First-principles data

LaIBrF (R3m) | r²SCAN+rVV10 | mean Bader charge on lanthanum atoms: 2.11 e | mean Bader charge on iodine atoms: -0.61 e | mean Bader charge on bromine atoms: -0.68 e | mean Bader charge on fluorine atoms: -0.82 e